Task: estimate the HSE06 on r2SCAN geometries result for a Zn atom (bonded to 4 O; 2.53 Å from the defect) at interstitial H (charge -1; as a hydroxyl; nearest metals Zn at 2.3 Å, Zn at 2.5 Å, Zn at 2.6 Å, In at 2.7 Å and Zn at 3.0 Å) in amorphous oxide of In and Zn in the atomic ratio 1:3 (remark: such values missed their lab check; a learned potential made the glass; it may ionize in a larger cell; metals trap two of the electrons, and in HSE06 such forms are almost never as stable as charge +1).
Answer: QCC C_Q for Zn-67 21.1 MHz

Q: What does r2SCAN meta-GGA give for a Zn atom (bonded to 4 O; 2.43 Å from the defect) at interstitial H (charge +1; as a hydroxyl; nearest metals Zn at 2.4 Å, In at 2.6 Å, In at 2.7 Å, In at 2.8 Å and In at 2.8 Å) in a-InGaZnO4 obtained at a quenching rate of 3 K ps⁻¹ (remark: such values missed their lab check; a learned potential made the glass)?
A: The QCC C_Q for Zn-67 is 27.9 MHz and the quadrupolar asymmetry parameter ηQ is 0.22.